Computed values

1. CoGeAs(110) surface in #31: r²SCAN r2SCAN molecular adsorption energy of N2 -0.66 eV
2. EuRhIn(101) surface in #62: r²SCAN r2SCAN molecular adsorption energy of N2 -1.07 eV
3. Hf5O2N5(101) surface in #12: r²SCAN r2SCAN molecular adsorption energy of N2 -0.39 eV
4. Heusler Cu2HfAl(110) surface: r²SCAN r2SCAN molecular adsorption energy of N2 -1.39 eV
5. YMg4Ga2(010) surface in #65: r²SCAN r2SCAN molecular adsorption energy of N2 -0.55 eV
6. BaIrSi(110) surface in #198: r²SCAN r2SCAN molecular adsorption energy of N2 -0.50 eV